First-principles data

Crystal	Case	Method	Remark	Result
O-vacancy defect with 2 added H near the interface of amorphous SiO2 on amorphous InGaZnO4, model 2	d_int = 5.7 Å (in a-SiO2, from interface #2)	HISS	one site in one model; a metastable level in HSE06; the same calculation in HSE06 missed its lab check	(+2/0) charge transition level above the a-InGaZnO4 VBM 1.92 eV
O vacancy with added SH near the interface of amorphous Al2O3 on amorphous InGaZnO4	d_int = 0.6 Å (in a-Al2O3, from interface #1)	HISS	one site in one model; a metastable level in HSE06; the glass itself may hold the carrier; the passivant doesn't stay bonded at the defect; the same calculation in HSE06 missed its lab check	(+3/+2) charge transition level above the a-InGaZnO4 VBM 3.03 eV
O_i point defect near the interface of a-HfO2 on a-InGaZnO4	1.8 Å into the amorphous HfO2 from interface 1, bonded to 3 Hf at charge +2, bonded to 1 Ga + 2 Hf + 1 In at charge -2	HISS	one site in one model; one charge is only metastable; the defect moves or rebonds away from this site; the same calculation in HSE06 missed its lab check	(0/-1) charge transition level above the a-InGaZnO4 VBM 3.58 eV